Calculated properties

| Crystal | Symmetry | System | Theory | Volume [Å³ per atom] |
|---|---|---|---|---|
| La2Sc4As2S | Cm | -2.4% biaxial strain in the (001) plane | DFT (r2SCAN) | 23.6 |
| CCl2F2 | Fdd2 | at 4 GPa | rev-vdW-DF2 | 15.7 |